We ran HSEsol+SOC on tetragonal La8As5P (I-4, No. 82) and found that its DOS near EF (about ±0.4 eV) is 0.720 states/eV per atom.

We ran vdW-DF3-opt2 on a S atom occupying a N lattice site (S_N) (site 1 of 5) in trigonal Nb4Ta3C2N5 (P3m1, No. 156) (20% S) and found that its DOS near EF (about ±0.4 eV) is 0.365 states/eV per atom.

When a Pb atom occupying an In lattice site (Pb_In) (8-fold site) in monoclinic In3Zn8La3 (C2/m, No. 12) (1 in 6) is calculated with GGA-PBEsol, the DOS near EF (about ±0.4 eV) is 0.520 states/eV per atom.

When ZrFeNi4 (F-43m) is calculated with r²SCAN, the DOS near EF (about ±0.4 eV) is 0.856 states/eV per atom, the electron spin polarization in an energy window around EF is -54.79 % and the maximum site-projected spin moment is 3.239 μ_B.

We ran r²SCAN on a neutral missing Zr atom (v_Zr) in tetragonal Cu5ZrSc4 (P4/mmm, No. 123) (40-atom cell) and found that its DOS near EF (about ±0.4 eV) is 0.789 states/eV per atom.

When cubic Cu4RhCa (F-43m, No. 216) is calculated with vdW-DF3-opt1, the DOS near EF (about ±0.4 eV) is 0.409 states/eV per atom.

When Al substituting for As in a sheet of SnAsTe3 (1 in 7) is calculated with HSE, the DOS near EF (about ±0.4 eV) is 0.347 states/eV per atom.

We ran HSE on a neutral missing Zr atom (v_Zr) in tetragonal TaZr4N4 (I4/m, No. 87) (36-atom cell) and found that its DOS near EF (about ±0.4 eV) is 0.296 states/eV per atom.

When MoN (P63/mmc) is calculated with BEEF-vdW, the DOS near EF (about ±0.4 eV) is 0.451 states/eV per atom.

When Sn2Si6C7Ge (Cm) is calculated with HSE, the DOS near EF (about ±0.4 eV) is 0.043 states/eV per atom.

We ran r²SCAN on a neutral B interstitial in VB3 (R-3m) (32-atom cell) and found that its DOS near EF (about ±0.4 eV) is 0.214 states/eV per atom.

When a neutral Pt-on-P antisite (Pt_P) (4-fold site) in tetragonal Pt7ScCa2P3 (I-4m2, No. 119) (26-atom cell) is calculated with GGA-PBEsol, the DOS near EF (about ±0.4 eV) is 0.397 states/eV per atom.